DFT results

r2SCAN+rVV10 predicts that the etch step (*Si)(*SiH)2SiF + HF(g) → (*SiH)2SiF2 + *SiH (HF breaking the Si-Si back bond) on hydrogen-terminated silicon (110) with one Si-H bond per top-layer atom (cell area 1.25 nm²) has a change Δp in the outward component of the cell's electric dipole moment from the starting surface to the activated complex of -0.09 e Å, a transition-state Hirshfeld charge of the reacting fluorine atom of -0.06 e, a transition-state Hirshfeld charge of the reacting hydrogen atom of 0.10 e and a μ⊥(products adsorbed) − μ⊥(initial surface) per cell, positive toward the vacuum of -0.15 e Å.
r2SCAN+rVV10 gives the etch step (*O)3Si(CF3) + HF(g) + H2O(g) → (*O)2SiF(CF3) + *OH + H2O(g) (HF breaking the Si-O back bond, with H2O as the proton's relay) on α-cristobalite SiO2(101) with 4.9 single silanols per nm² (1.63 nm² cell) (remark: the saddle may be that of another motion) a change Δp in the outward component of the cell's electric dipole moment from the starting surface to the activated complex of 0.52 e Å.
r2SCAN+rVV10 predicts that the etch step (*Ge)(*GeH)2GeH + H2O(g) + H2O(g) → (*Ge)(*GeH)2Ge(OH) + H2(g) + H2O(g) (H2O replacing H, with a second H2O as the proton's relay) on hydrogen-terminated germanium (110) with one Ge-H bond per top-layer atom (cell area 1.36 nm²) has a change Δp in the outward component of the cell's electric dipole moment from the starting surface to the activated complex of 0.21 e Å, a transition-state Hirshfeld charge of the reacting germanium atom of 0.17 e and a change in outward dipole moment per cell after the reaction step and removal of any gaseous product, relative to the surface before the step of -0.11 e Å.
r2SCAN+rVV10 gives the etch step CH3F(g) → CH3 (on 1 N) + F (on 1 Si) (CH3F breaking its C-F bond) on uncovered (0001) surface of beta-phase Si3N4 (cell area 1.50 nm²) (remark: the surface is metastable, as it has a lower form) a μ⊥(products adsorbed) − μ⊥(initial surface) per cell, positive toward the vacuum of 0.15 e Å.